First-principles data

According to PBEsol, a neutral vacancy on the Al sublattice (5-fold site) in CaCu<sub>2</sub>Al<sub>2</sub> (space group No. 129) (30-atom cell, from the pure elements) has an energy of formation of 1.29 eV.
At the mBEEF level, a neutral Ga-on-P antisite in ordered Ga<sub>0.75</sub>Al<sub>0.25</sub>P<sub>0.25</sub>As<sub>0.75</sub> (space group No. 25) (32-atom cell, from the pure elements) (remark: doubtful: it includes the strain energy of another functional's geometry) shows an energy of formation of 3.21 eV.